[r²SCAN+rVV10] Sc3Zr5N8 in R-3m: density of states within about 0.4 eV of the Fermi energy = 0.263 states/eV per atom
[DFT (r2SCAN)] La8Ge5Sn in I-4, As_Ge center (site 1 of 2), 1 out of 10: density of states within about 0.4 eV of the Fermi energy = 0.548 states/eV per atom
[optPBE-vdW] Mn2Ni12InGa in I4/mmm: density of states within about 0.4 eV of the Fermi energy = 1.085 states/eV per atom, near-E_F spin polarization = -2.68 %, maximum atom-resolved spin moment = 3.156 μ_B
[DFT (LDA)] HfGe in Fm-3m, neutral Ge vacancy, 32-atom cell: density of states within about 0.4 eV of the Fermi energy = 0.325 states/eV per atom
[hybrid DFT (HSE06)] NbVW2 in F-43m, Mn_V center, 1 out of 8: density of states within about 0.4 eV of the Fermi energy = 0.638 states/eV per atom
[hybrid DFT (HSE06)] LaCuPdSb2 in P4/nmm: density of states within about 0.4 eV of the Fermi energy = 0.329 states/eV per atom
[DFT-PBEsol] TiNbWCo9 in Amm2, Al substituting for Co (next to 8 Co, 2 Nb and 2 W), 1 in 18 (remark: doubtful: it relaxed to a cell whose proportions differ from the given one's by over 8%): density of states within about 0.4 eV of the Fermi energy = 0.922 states/eV per atom
[hybrid DFT (HSE06)] Ta2W3Mo2 in C2/m, neutral N_i center, 28 atoms per supercell: density of states within about 0.4 eV of the Fermi energy = 0.391 states/eV per atom
[r²SCAN+D3(BJ)] 2H-VS2: density of states within about 0.4 eV of the Fermi energy = 0.235 states/eV per atom, near-E_F spin polarization = -51.41 %, maximum atom-resolved spin moment = 1.003 μ_B
[DFT (r2SCAN)] LiTi3O6 in R3: density of states within about 0.4 eV of the Fermi energy = 0.364 states/eV per atom, near-E_F spin polarization = 46.15 %, maximum atom-resolved spin moment = 0.337 μ_B
[rMS-RPBEl] Nb5Si3 in Fmmm: density of states within about 0.4 eV of the Fermi energy = 0.404 states/eV per atom
[r²SCAN+rVV10] cubic perovskite SrFeO3 in Pm-3m: density of states within about 0.4 eV of the Fermi energy = 0.180 states/eV per atom, near-E_F spin polarization = 5.56 %, maximum atom-resolved spin moment = 3.243 μ_B [expt.: ordered moment 2.7 μB (cubic perovskite, for Fe, 77 K, stoichiometric, helical order)]
[hybrid DFT (HSE06)] Y2Pt in Pnma, Ni_Pt center, 1 out of 8: density of states within about 0.4 eV of the Fermi energy = 0.760 states/eV per atom
[MS-PBEl] Ta2Si in I4/mcm, Ti_Ta center, 1 out of 16: density of states within about 0.4 eV of the Fermi energy = 0.578 states/eV per atom
[hybrid DFT (HSE06)] ZrTi2Co2Si3 in Cmcm: density of states within about 0.4 eV of the Fermi energy = 0.508 states/eV per atom, energy of mixing ΔE_mix (reference states: Zr3Co2Si3 and Ti3Co2Si3, both in space group Cmcm) = 18.72 meV/atom
[DFT-PBEsol] SrMgCu10 in Pmmm, Ag_Cu center (site 4 of 5), 1 out of 40: density of states within about 0.4 eV of the Fermi energy = 0.351 states/eV per atom
[DFT (r2SCAN)] Pt9ZnSn2 in P4/mmm, neutral Zn_Pt center (site 3 of 4), 24 atoms per supercell: density of states within about 0.4 eV of the Fermi energy = 0.426 states/eV per atom
[r²SCAN+SOC] Cs2TcF6 in P-3m1: density of states within about 0.4 eV of the Fermi energy = 0.891 states/eV per atom
[HSE12s] Ba3Mg4Zn4 in I-42m, neutral Va_Zn center, 33 atoms per supercell: density of states within about 0.4 eV of the Fermi energy = 0.717 states/eV per atom
[optB88-vdW] Ta7NbN8 in P-6m2: density of states within about 0.4 eV of the Fermi energy = 0.175 states/eV per atom
[OFR2] TiNi12Sb3 in P4/mmm: density of states within about 0.4 eV of the Fermi energy = 0.688 states/eV per atom
[HSEsol] ScRh2PtB in P2/m, Ag_Pt center, 1 out of 6: density of states within about 0.4 eV of the Fermi energy = 0.225 states/eV per atom
[DFT-PBEsol] Ba2CuWO6 in I4/mmm (remark: doubtful: the moment doesn't fit the electron count, so bands are partly filled on this k-mesh): density of states within about 0.4 eV of the Fermi energy = 0.152 states/eV per atom, near-E_F spin polarization = -21.89 %, maximum atom-resolved spin moment = 0.580 μ_B
[DFT (r2SCAN)] Ba3MgAg2 in P4/mmm, Pt_Ag center, 1 out of 8: density of states within about 0.4 eV of the Fermi energy = 0.842 states/eV per atom